We ran vdW-DF2 on Pt(MeCp)Me3 adsorbed on bare Rh(111) (non-dissociative adsorption, θ = 1.01 nm⁻²) (remark: partly dissociated, with a bond stretched by over 18%) and found that its shortest bond from adsorbate Pt to surface Rh is 2.72 Å.